Calculated properties

At the TASK level, an O vacancy with 2 N in place of 2 O beside it near the interface of amorphous Al2O3 on amorphous InGaZnO4 (0.4 Å into the amorphous Al2O3 from interface 2) (remark: one site in one model; the defect moves or rebonds away from this site; includes a wider rearrangement of the stack; an unsure charge correction; the same calculation in HSE06 missed its lab check) shows an E_t − E_v (+3/+2), a-InGaZnO4 of 0.99 eV and an E_t − E_v (+2/0), a-InGaZnO4 of 1.91 eV.

At the HISS level, H interstitial near the amorphous SiO2/amorphous InGaZnO4 interface (1.9 Å from interface 2 in a-InGaZnO4, bonded to 1 O for q = +1 and to 1 O for q = -1) (remark: one site in one model; one charge is only metastable; the glass itself may hold the carrier; the H stays a proton, with its electrons on the stack's own atoms; the same calculation in HSE06 missed its lab check) shows an E_t − E_v (+1/-1), a-InGaZnO4 of 3.87 eV.